DFT results

C₂Hf₂NTa in #164 by PET-OMAD-S (machine-learned potential) (remark: without LO-TO splitting) → highest phonon wavenumber at q = 0 (without LO–TO splitting) 665 cm^-1
hcp Cd by PBEsol (remark: without LO-TO splitting) → highest phonon wavenumber at q = 0 (without LO–TO splitting) 93 cm^-1